First-principles data

When an In atom (bonded to 5 O; 3.91 Å from the defect) at an O vacancy holding one H (charge +1; as H on metal; the missing O was bonded to 1 In and 3 Zn; nearest metals Zn at 1.8 Å, Zn at 2.0 Å, In at 2.4 Å, Zn at 2.5 Å and Zn at 3.0 Å) in amorphous In-Zn oxide (In:Zn = 1:3) is calculated with HSE06 on r²SCAN geometries (remark: such values missed their lab check, which had only other elements; a learned potential made the glass), the indium-115 quadrupolar coupling C_Q is 304 MHz. When an In atom (bonded to 5 O; 3.56 Å from the defect) at an O vacancy (charge 0; the missing O was bonded to 3 In; nearest metals In at 1.7 Å, In at 2.1 Å, In at 3.4 Å, In at 3.6 Å and In at 3.8 Å) in amorphous In-Zn oxide (In:Zn = 2:1) is calculated with r²SCAN (remark: not checked against measurements; a learned potential made the glass; it may ionize in a larger cell; with the core hole its sign may differ), the In 1s binding energy shift without final-state effects, relative to the In average in the defect-free film is -0.32 eV and the initial-state In 1s core-level binding energy shift relative to the same atom in the defect-free structure is -0.06 eV. When an O atom (bonded to 2 In and 2 Zn; 3.27 Å from the defect) at an O vacancy with one H 3.6 Å away (charge -1; as H on metal; the missing O was bonded to 2 In and 1 Zn; the metals nearest to the vacant site are In at 1.6 Å, In at 2.1 Å, In at 2.2 Å, Zn at 2.6 Å and Zn at 3.1 Å) in amorphous 3:1:1 indium-gallium-zinc oxide is calculated with LAK on r²SCAN geometries (remark: such values missed their lab check; a learned potential made the glass; it may ionize in a larger cell; metals trap two of the electrons, and in HSE06 such forms are almost never as stable as charge +1), the oxygen-17 quadrupolar coupling C_Q is -2.42 MHz. We ran HSE06 ΔSCF on r²SCAN geometries on a Ga atom (neighbours O at 1.83, 1.84 and 1.85 Å; H at 1.65 Å; nearest metal Zn at 3.05 Å; 1.65 Å from the defect) at an O vacancy holding one H (charge -1; as H on metal; the missing O was bonded to 1 In and 2 Ga; nearest metals Ga at 1.9 Å, Ga at 1.9 Å, Zn at 3.0 Å, Ga at 3.1 Å and Ga at 3.2 Å) in amorphous In-Ga-Zn oxide (In:Ga:Zn = 1:2:1) (remark: not checked against measurements; a learned potential made the glass; it may ionize in a larger cell; metals trap two of the electrons, and in HSE06 such forms are almost never as stable as charge +1; includes a lasting rearrangement of the glass; without the cell's charged background, about 0.2 eV higher per unit of positive charge) and found that its Ga 2p XPS binding energy shift vs. the mean over Ga atoms in the defect-free film is -0.22 eV. When the etch step (*Ge)2(*SiH)Ge• + CH2F2(g) → (*Ge)2(*SiH)GeF + CH2F(g) (the dangling bond taking F from CH2F2) on H-covered Si0.5Ge0.5(100) surface (2×1, 1 H on each dimer atom) (1.22 nm² cell) is calculated with HSE06-D3(BJ)//r²SCAN+rVV10 with a CCSD(T) cluster correction (remark: not checked against measurements; one random arrangement of the alloy), the pre-reaction adsorption energy (negative = favorable) is -0.17 eV, the ΔE_rxn with reactants and products at infinite separation is 0.40 eV, the energy change on forming the adsorbed products from the separated reactants is 0.18 eV and the desorption energy of the gas-phase product is 0.22 eV. When the reaction CH3OH* + O* → CH3O* + OH* on Mo(110) precovered with 10.7 O per nm² (1.12 nm² cell) is calculated with RPBE//rev-vdW-DF2 (remark: not checked against measurements; the layer rearranges into a lower form than its reference; the layer has a lower arrangement that the search missed), the ΔE of reaction with adsorbates at infinite separation is -0.48 eV. When a near-interface Si-N bond in nitrided SiO2 on Si(001) (0.0 Å into the amorphous SiO2 from interface 2, total charge 0, reaction: Si-N + H2 → Si-H + H-N) is calculated with HSE06 (remark: one path at one site in one model; not checked against measurements), the activation energy of the forward reaction is 1.67 eV, the Ea,rev is 1.22 eV and the reaction energy ΔEr (EFS − EIS) is 0.45 eV. We ran r²SCAN with a full core hole on the O atom (of those within 4 Å) whose 1s level changes most at an O vacancy (charge +2) in amorphous 1:3:2 indium-gallium-zinc oxide (remark: such values missed their lab check; a learned potential made the glass; some sites include a lasting rearrangement of the glass) and found that its ⟨E_onset⟩ of O K-edge XAS over the 5 sites bound to 1 In and 2 Ga (σ = 0.25 Mb, 1 eV smearing, energy scale set by the measured ZnO peak) is 532.06 eV, its mean O K-edge NEXAFS onset of the 6 sites having 1 In, 2 Ga and 1 Zn as bonded neighbours (threshold of 0.25 Mb, spectra broadened by 1 eV and calibrated to the experimental peak of ZnO) is 532.36 eV, its mean O K-edge NEXAFS onset of the 3 sites having 1 In, 1 Ga and 1 Zn as bonded neighbours (threshold of 0.25 Mb, spectra broadened by 1 eV and calibrated to the experimental peak of ZnO) is 531.63 eV, its mean O K-edge NEXAFS onset of the 3 sites having 1 In, 1 Ga and 2 Zn as bonded neighbours (threshold of 0.25 Mb, spectra broadened by 1 eV and calibrated to the experimental peak of ZnO) is 532.31 eV, its site-averaged O K-edge XANES centroid (33 sites, range 528–548 eV, broadening 1 eV, aligned to the experimental ZnO peak) is 538.55 eV and its normalized first moment of the O K-edge XAS over 528–548 eV (1 eV broadening, energy axis aligned to the experimental ZnO peak, lowest of 33 sites) is 538.11 eV. When a defect pair of a H interstitial and O replacing As in aluminum arsenide (AlAs) (charge +2, Cs symmetry, local vibrational mode: the highest of 7, mainly a stretch of O-H) is calculated with r²SCAN, the kinetic energy distribution (KED) fraction for the H atom in the defect is 0.94, the kinetic energy distribution (KED) fraction for the O atom in the defect is 0.06 and the vibration angle of the defect's H atom from a ⟨110⟩ direction is 17 °. We ran r²SCAN on HSE06 geometries on B on the N site in zinc-blende boron nitride (charge -1, spin 1/2, about C3v symmetry, nucleus: B with 4 N at 1.56 to 1.57 Å, 4.02 Å from the atom with the most spin, mean of 3 alike) (remark: in a test radical the isotropic part was over 25% off the all-electron value) and found that its ¹¹B isotropic HFCC is 10.7 MHz and its axial part b of the boron-11 hyperfine tensor (where A∥ = a + 2b) is 1.67 MHz. We ran LC-ωPBE-D3(BJ)/SMD//B3LYP-D4 on Si-N cleavage by F⁻(aq) + NH4⁺(aq) in Si(NH2)2(OH)-NH2 (SiN cluster model) (3 further explicit waters, etchant at 1 mol/L, its parts already together, associative path) (remark: this method missed its lab check; the change with temperature is unreliable; ωB97M-V's Si-N barriers are far below those from measured etch rates) and found that its log10 of the pseudo-first-order Eyring rate constant per bond in s⁻¹ at 80 °C and 1 mol/L preassociated etchant is 6.6. We ran r²SCAN on osmium (Os) [P63/mmc] (in shear on (0001) along [1-100], other stresses relaxed) (remark: not checked against measurements) and found that its engineering shear strain γm corresponding to the stress maximum is 12.2 %. We ran r²SCAN molecular dynamics on the recoil ejection of Ga from the surface of GaN(0001) with three Cl for every four top Ga atoms (kick along the outward normal to the Ga atom, which has 3 Ga-N and 2 Ga-Cl bonds to the surface and lies 2.12 Å below the highest atom, 1.05 nm² cell at 0 K) (remark: not checked against measurements; may be off, as the trajectory didn't conserve energy well; it passes close to another atom) and found that its threshold recoil energy at which the Ga leaves as GaCl3 is 6.95 eV. When an isolated Nb adatom at the B-type step (triangular microfacet) on Cu(111) is calculated with transition-state theory on RPBE with r²SCAN+rVV10's prefactor (remark: the same calculation in r2SCAN+rVV10 missed its lab check on barriers; the adatom is metastable, as it's lower once it enters or rearranges the surface; the saddle is unconfirmed; functionals disagree on its spin; only a scale, as the barrier is under 3 kT), the per-path rate constant for adatom hopping on the terrace at 25 °C is 2.9e+11 s⁻¹, the per-path rate constant for adatom hopping on the terrace at 100 °C is 3.9e+11 s⁻¹, the per-path rate constant for adatom hopping on the terrace at 250 °C is 5.6e+11 s⁻¹ and the per-path rate constant for adatom hopping on the terrace at 400 °C is 6.7e+11 s⁻¹. We ran harmonic transition-state theory on optB88-vdW//rev-vdW-DF2 on Rh(acac)(CO)2* → Rh(acac)(CO)* + CO* on Rh(111)/CH3 (6.4 CH3 per nm²) (1.57 nm² cell, acac: acetylacetonate) (remark: the same calculation in rev-vdW-DF2 missed its lab check on clean surfaces' barriers; any barrier to entering the layer is left out; may be too fast, as any rise to the separated fragments isn't counted) and found that its log10 γ (reaction probability per gas-phase collision with the surface, no blocking by the layer, 300 °C) is 0.0. When a defect pair of Sc replacing Zr and Nb replacing Zr in monoclinic zirconia [P21/c] (in its lowest form at each charge) is calculated with r²SCAN (remark: the pair may not be bound; not checked against measurements), the Ω_rel for q = -2 with EF at the valence-band maximum is 2.9 Å^3 and the relaxation volume in charge state -2 with the Fermi level at the conduction band minimum is 2.7 Å^3.